First-principles data

When monoclinic PbCd₄Te₂Se₃ [Cm] is calculated with rev-vdW-DF2 (remark: doubtful: it includes the strain energy of another functional's geometry), the formation enthalpy is -0.42 eV atom⁻¹.
When triclinic Ca₄SnN₄ [P1̄] is calculated with PBEsol, the formation enthalpy is -0.83 eV atom⁻¹.
When orthorhombic ZrRhPdCu [Pmmm] is calculated with RPA@r2SCAN, the formation enthalpy is -0.65 eV atom⁻¹.
We ran rev-vdW-DF2 on WTi3C4 [I4/mmm] (remark: doubtful: it includes the strain energy of another functional's geometry) and found that its formation enthalpy is -0.83 eV atom⁻¹.
We ran HSE06 on LaAu2Sn2 [P21/m] and found that its formation enthalpy is -0.68 eV atom⁻¹.
When hexagonal Co₂Mn₃O₈ [P6₃mc] is calculated with r2SCAN (remark: not the ground state; doubtful: the cell isn't fully relaxed), the formation enthalpy is -1.78 eV atom⁻¹.
When RbNaCa2P2 [P4mm] is calculated with r2SCAN, the formation enthalpy is -0.90 eV atom⁻¹.
We ran rev-vdW-DF2 on rhombohedral Zr₂B [R3m] (remark: doubtful: it includes the strain energy of another functional's geometry) and found that its formation enthalpy is -0.47 eV atom⁻¹.
When cubic ZrPd₂Mg [Fm3̄m] is calculated with PET-OMat-S (machine-learned potential), the formation enthalpy is -0.70 eV atom⁻¹.
When Ag2SbS3 [Imm2] is calculated with MACE-MPA-0 (machine-learned potential), the formation enthalpy is -0.13 eV atom⁻¹.
We ran r2SCAN+rVV10 on monoclinic YScGe₂O₇ [C2] and found that its formation enthalpy is -2.86 eV atom⁻¹.
When tetragonal Zr₂NbAg [P4/mmm] is calculated with MACE-MPA-0 (machine-learned potential), the formation enthalpy is -0.05 eV atom⁻¹.